DFT results

Task: estimate the r²SCAN + spin-orbit coupling result for hole-type charge carriers in InOBr [Pmmn, #59].
Answer: highest power factor normalised by the relaxation time at 300 K 25 ×10¹⁰ W/(m K² s), highest power factor normalised by the relaxation time at 600 K 48 ×10¹⁰ W/(m K² s) and highest power factor normalised by the relaxation time at 900 K 57 ×10¹⁰ W/(m K² s)

Q: What does HSE06 + spin-orbit coupling give for hole-type charge carriers in barium strontium gallium arsenide Ba2SrGa2As4 [C2/m, #12]?
A: The maximum power factor divided by relaxation time at 300 K with a Seebeck coefficient magnitude of at least 100 μV/K is 8.0 ×10¹⁰ W/(m K² s).

Task: estimate the r²SCAN + spin-orbit coupling result for mobile electrons in silver palladium rhodium oxide AgPdRhO4 [Imma, #74] (remark: The undoped crystal's own electrons and holes change the coefficient by 10 μV/K or more up to 10¹⁸ per cm³ at 300 K, up to 10¹⁹ at 600 K and up to 10²⁰ at 900 K, and the second set's often at heavier doping and lower temperature too. Those values hang on the gap, and on giving electrons and holes the same relaxation time. r2SCAN usually makes a gap too narrow. HSE06 gives these bands a gap of 1.21 eV).
Answer: maximum power factor divided by relaxation time at 300 K with a Seebeck coefficient magnitude of at least 100 μV/K 13 ×10¹⁰ W/(m K² s)

Task: estimate the HSE06 + spin-orbit coupling result for mobile electrons in BaSrCaSeO6 [F-43m, #216].
Answer: highest power factor normalised by the relaxation time at 300 K 6.0 ×10¹⁰ W/(m K² s), highest power factor normalised by the relaxation time at 600 K 18 ×10¹⁰ W/(m K² s) and highest power factor normalised by the relaxation time at 900 K 30 ×10¹⁰ W/(m K² s)

Q: What does r²SCAN + spin-orbit coupling give for hole-type charge carriers in barium platinum aluminum oxide Ba3PtAl10O20 [C2/m, #12]?
A: The highest power factor normalised by the relaxation time at 300 K is 6.0 ×10¹⁰ W/(m K² s), the highest power factor normalised by the relaxation time at 600 K is 6.4 ×10¹⁰ W/(m K² s) and the highest power factor normalised by the relaxation time at 900 K is 5.7 ×10¹⁰ W/(m K² s).

Q: What does r²SCAN + spin-orbit coupling give for electrons in Ag2SiTe2Se [Cmc21] (remark: The undoped crystal's own electrons and holes change the coefficient by 10 μV/K or more up to 10¹⁸ per cm³ at 900 K, and the second set's often at heavier doping and lower temperature too. Those values hang on the gap, and on giving electrons and holes the same relaxation time. r2SCAN usually makes a gap too narrow. HSE06 gives these bands a gap of 1.03 eV)?
A: The maximum power factor divided by relaxation time at 300 K with a Seebeck coefficient magnitude of at least 100 μV/K is 1.6 ×10¹⁰ W/(m K² s).

Q: What does HSE06 + spin-orbit coupling give for mobile electrons in Ca3TeSe2 [P-3m1, #164]?
A: The highest power factor normalised by the relaxation time at 300 K is 10 ×10¹⁰ W/(m K² s), the highest power factor normalised by the relaxation time at 600 K is 28 ×10¹⁰ W/(m K² s) and the highest power factor normalised by the relaxation time at 900 K is 52 ×10¹⁰ W/(m K² s).

Task: estimate the HSE06 + spin-orbit coupling result for mobile electrons in cadmium zinc sulfide CdZn2S3 [Cc, #9].
Answer: highest power factor normalised by the relaxation time at 300 K 1.8 ×10¹⁰ W/(m K² s), highest power factor normalised by the relaxation time at 600 K 4.9 ×10¹⁰ W/(m K² s) and highest power factor normalised by the relaxation time at 900 K 8.7 ×10¹⁰ W/(m K² s)